Simulation summary

compound  space group  case  theory  remark  result
tetragonal FeSr3SbO7  I4mm, No. 107  -  r2SCAN+U and HSE06  -  high-frequency relative permittivity 3.91; ionic part of the relative permittivity 14.8; index of refraction 1.98; optical birefringence 0.049; sub-bandgap reflectance 0.108; electronic polarizability 19.3 Å³ per formula unit
Ge4SeS3  Pm  -  r2SCAN+rVV10  -  formation energy relative to the convex hull 74 meV atom⁻¹; cohesive energy (E_coh) 3.73 eV per atom; density 4.17 g cm⁻³
cubic BiNiTm  F-43m, No. 216  at 600 K  DFT (r2SCAN)  -  frequency at 50% cumulative lattice thermal conductivity for 100 nm grains 73 cm^-1; frequency at 90% cumulative lattice thermal conductivity for 100 nm grains 120 cm^-1
tetragonal Fe3Pb4O8Br  P4/mmm, No. 123  -  r2SCAN+U and HSE06  has imaginary modes  high-frequency relative permittivity 6.18; index of refraction 2.49; optical birefringence 0.043; sub-bandgap reflectance 0.182; electronic polarizability 36.6 Å³ per formula unit; highest polar longitudinal optical phonon frequency 695 cm^-1